First-principles data

At the SCAN level, GaAlNP [Cm] (-0.8% biaxial strain in the (001) plane) shows a computed band gap of 0.30 eV.

According to PBE, Co3Ni4Fe [P2/m] has an average distance from the Fe site to its 12 nearest neighbors of 2.495 Å.